BC₂N(110) (#17), 12.8 Å slab by DFT (PBEsol) -> electron affinity (EA) 5.26 eV
S₄SnTi, freestanding sheet by r2SCAN meta-GGA -> electron affinity (EA) 6.33 eV
SSeW (#160), freestanding sheet, thickness 1 layer by LAK (remark: doubtful) -> electron affinity (EA) 3.15 eV
Br₄Hf₂N₄TiZr (#42), freestanding sheet, thickness 1 layer by PBE+D3(BJ) (remark: doubtful) -> electron affinity (EA) 4.96 eV
stishovite (silicon(IV) oxide) (#136), (110) surface, 11.9 Å slab by HSE06@PBE -> electron affinity (EA) 3.52 eV [experiment: SiO2 (phase not stated): electron affinity = 0.9 eV]
zinc-blende gallium mononitride(110) (#216), 9.5 Å slab by DFT (PBEsol) -> electron affinity (EA) 4.25 eV [experiment: GaN (wurtzite, P63mc): electron affinity = 4.2 eV]
CdMg₃O₆Zn₂(10-10) (#157), 10.0 Å slab by r2SCAN meta-GGA -> electron affinity (EA) 3.81 eV
rock-salt aluminium nitride(001), 4.0 Å slab by DFT (PBE) -> electron affinity (EA) 2.06 eV [experiment: AlN (wurtzite, P63mc): electron affinity = 1.9 eV (298 K)]
LiBiI4 (Imma), (110) surface, 12.5 Å film by DFT (PBEsol) -> electron affinity (EA) 4.16 eV
ordered Sc₀.₂₅Al₀.₇₅N(11-20) (#156), 8.0 Å slab by DFT (PBEsol) -> electron affinity (EA) 2.49 eV
ordered Cd₀.₅Zn₀.₅Te(010) (#8), 4.4 Å slab by r2SCAN meta-GGA -> electron affinity (EA) 3.04 eV
InN₄Sc₂Y(100) (#139), 4.6 Å slab by DFT (PBEsol) -> electron affinity (EA) 2.34 eV
body-centered tetragonal zinc monoxide(100), 11.1 Å slab by WC -> electron affinity (EA) 4.76 eV [experiment: ZnO (wurtzite, P63mc): electron affinity = 4.35 eV]
ClCs₆IO₂(11-20) (#187), 8.1 Å slab by DFT (PBE) -> electron affinity (EA) 1.17 eV
TaNO (C2/m), (001) surface, 6.4 Å film by DFT (PBEsol) -> electron affinity (EA) 4.18 eV
GeSb2Se4 (R-3m), (11-20) surface, 7.6 Å film by DFT (PBEsol) -> electron affinity (EA) 4.23 eV